Simulation summary

formula	space group	case	method	remark	result
Ca2SbI	P3m1, #156	-	DFT (PBE)	doubtful	orientationally averaged effective hole mass (harmonic average) 0.813 m₀
cubic PbHfO3	Pm-3m, #221	-	RPBE	doubtful	orientationally averaged effective hole mass (harmonic average) 1.753 m₀
BiSbSe3	Cc, #9	-	DFT (PBE)	-	orientationally averaged effective hole mass (harmonic average) 0.681 m₀
CsRbCd2F6	Fm-3m, #225	-	mBJ	doubtful	orientationally averaged effective hole mass (harmonic average) 1.287 m₀
Ge2Bi2Te5	Cm	-	RPBE	doubtful: the gap is so narrow that the bands may be inverted	orientationally averaged effective hole mass (harmonic average) 0.349 m₀
Sr2AlNbO6	P4/mmm, #123	uniaxial [100] strain of +1.5%, laterally clamped	mBJ	-	orientationally averaged effective hole mass (harmonic average) 1.450 m₀
LaYLu2O6	Pm, #6	-1% uniaxial strain parallel to [100]	revPBE	-	orientationally averaged effective hole mass (harmonic average) 1.127 m₀
WMoS3Se	-	sheet, +1.6% uniaxial strain in its plane, at right angles to a shortest lattice vector	GLLB-SC	doubtful	orientationally averaged effective hole mass (harmonic average) 2.181 m₀
In2Si2O7	C2/m, #12	under biaxial strain of -1% in the (001) plane	mBJ	doubtful	orientationally averaged effective hole mass (harmonic average) 2.774 m₀
SnCdO2	Cm, #8	-	rev-vdW-DF2	-	orientationally averaged effective hole mass (harmonic average) 3.256 m₀
ordered W0.5Mo0.5Te2	P-3m1, #164	under biaxial strain of +1.6% in the (0001) plane	rev-vdW-DF2	-	orientationally averaged effective hole mass (harmonic average) 1.343 m₀; avg. in-plane stress (+ = tension) 2.305 GPa
GeSiAs2O	Cc, #9	-	DFT (PBEsol)	-	orientationally averaged effective hole mass (harmonic average) 0.505 m₀
ordered W0.25Mo0.75O3	Pm, #6	ε_biax = +1.5% in the (001) plane, all other strains zero	rVV10	-	orientationally averaged effective hole mass (harmonic average) 1.898 m₀; E_strain 4.812 meV/atom; avg. in-plane stress (+ = tension) 3.764 GPa
LaYTa2O8	C2, #5	-	DFT (PBE)	-	orientationally averaged effective hole mass (harmonic average) 2.132 m₀
Y2ZrSiO7	Cm, #8	-	DFT (PBEsol)	doubtful	orientationally averaged effective hole mass (harmonic average) 4.950 m₀
BiSbTe3	-	sheet	DFT (PBEsol)	doubtful	orientationally averaged effective hole mass (harmonic average) 0.253 m₀